First-principles data

According to r²SCAN, Ti2RhPt6 (C2/m, #12) has a bare Drude plasma energy of 3.66 eV, a smallest principal value of unscreened ħω_p of 3.23 eV, a solar absorptance of an opaque sample of 35 %, a light transmittance τ_v of a 10 nm layer of 12 %, a width of the hyperbolic region of 0.00 eV and an average interband contribution to Im(ε) in the 800–2500 nm range of 55.